Simulation summary

Task: estimate the DFT-PBE result for FePtPd6 [No. 63].
Answer: theoretical band gap E_g 0.00 eV

Q: What does PW91 give for Li2HfWO6 [R3] (-1.5% uniaxial strain along [0001])?
A: The theoretical band gap E_g is 3.03 eV.

Experiment gives Si3N4 (amorphous) a band gap of 5.0 eV (298 K).
Task: estimate the DFT-PBE result for beta-Si3N4 (starting from the P63 structure).
Answer: theoretical band gap E_g 4.25 eV

Experimentally, unstrained CuCrO2 (R-3m) has a band gap of 3.2 eV.
Q: What does DFT-PBEsol give for CuCrO2 [No. 12] (lattice parameters set to PdCrO2 values)?
A: The theoretical band gap E_g is 1.01 eV.

Task: estimate the PBE0@PBE result for thortveitite-type Mg2As2O7 ((001) plane strained biaxially by -2%).
Answer: theoretical band gap E_g 5.78 eV

Task: estimate the PBE+D3(BJ) result for CrVS4 [No. 10] (+2% (001) biaxial strain, out-of-plane dimension fixed).
Answer: theoretical band gap E_g 0.00 eV

Q: What does hybrid DFT (HSE06) give for a two-dimensional (2D) nanosheet of MoS2 (uniaxial strain of -1.6% in the sheet plane, transverse to the shortest primitive vector)?
A: The theoretical band gap E_g is 2.24 eV.

Q: What does DFT-PBE give for CaHCl [P63/mmc]?
A: The theoretical band gap E_g is 3.94 eV.

Task: estimate the DFT-PBEsol result for LaPrCl6 [P-6] (+2.4% biaxial strain in the (0001) plane, other dimensions held).
Answer: theoretical band gap E_g 0.17 eV

Task: estimate the DFT-PBE result for RhCoPt2 [No. 12] (uniaxial strain ε = -1% along [001]).
Answer: theoretical band gap E_g 0.00 eV

Task: estimate the DFT-PBEsol result for K6ZnS4 [P63mc] (-0.75% uniaxial strain along [11-20]).
Answer: theoretical band gap E_g 2.06 eV

Q: What does HSEsol give for a two-dimensional (2D) nanosheet of CAsH6F?
A: The theoretical band gap E_g is 5.46 eV.

Q: What does HSEsol+SOC give for GaAlN2 [No. 156]?
A: The theoretical band gap E_g is 4.12 eV.

Q: What does HSE06@PBE give for K2SbNbO6 [P4/mmm] (-2.4% biaxial strain in the (001) plane)?
A: The theoretical band gap E_g is 2.70 eV.

Q: What does optB88-vdW give for AuSb2GaSe5 [No. 156]?
A: The theoretical band gap E_g is 0.00 eV.

Q: What does HSE06@PBE give for ZrSi2N4 [No. 160] ((0001) plane strained biaxially by +2.4%)?
A: The theoretical band gap E_g is 3.52 eV.

Q: What does DFT (r2SCAN) give for LaYH6O6 [No. 174] ((0001) plane strained biaxially by -1.2%)?
A: The theoretical band gap E_g is 4.32 eV.

Task: estimate the DFT (r2SCAN) result for vacancy-ordered double perovskite Cs2SnBr6 [Fm-3m] (on the lattice of Cs2SnCl6).
Answer: theoretical band gap E_g 1.50 eV

When unstrained PtSi (B31, Pnma) is measured, the band gap is 0 eV (a metal, no gap).
Q: What does DFT-PBEsol give for MnP-type PtSi ((001) plane strained biaxially by -2.4%)?
A: The theoretical band gap E_g is 0.00 eV.

Task: estimate the HSE03 result for YSc2In3N6 [Cm] (+2.4% biaxial strain in the (001) plane).
Answer: theoretical band gap E_g 2.03 eV

Task: estimate the GLLB-SC result for PbBrI [No. 160] ((0001) plane strained biaxially by +1.2%).
Answer: theoretical band gap E_g 4.13 eV

Task: estimate the DFT-PBE result for FePtNiGa [F-43m].
Answer: theoretical band gap E_g 0.00 eV

Task: estimate the AM05 result for HfAg [No. 129].
Answer: theoretical band gap E_g 0.00 eV

Task: estimate the rev-vdW-DF2 result for gamma-Ge3N4 [No. 227].
Answer: theoretical band gap E_g 2.12 eV